Simulation summary

m-hafnium(IV) oxide, Si_Hf–Nb_Hf, total spin moment of 0 μB in the +1 charge state and 1 μB in the 0 charge state
functional: r2SCAN
remark: such energies were too low in their lab check
vertical emission energy if radiative (electron capture at charge +1): 0.36 eV
vertical photoionization energy (electron release from charge 0): 1.99 eV